Computed values

| Formula | Space group | Case | Method | Result |
|---|---|---|---|---|
| Ti5Si3 | P63/mcm | Na migration by the vacancy mechanism, on Ti's site, paired with a vacancy of Ti | DFT (r2SCAN) | local magnetic moment on Na in the transition state 0.0 μB; relaxation volume at the saddle point 8.8 Å³; minimum Na-Si distance at the transition state 2.60 Å; minimum Na-Ti distance at the transition state 2.71 Å |
| WSi2 | I4/mmm | Na migration by the interstitial mechanism | DFT (r2SCAN) | local magnetic moment on Na in the transition state 0.0 μB; relaxation volume at the saddle point 29.0 Å³; minimum Na-Si distance at the transition state 2.29 Å; minimum Na-W distance at the transition state 2.49 Å |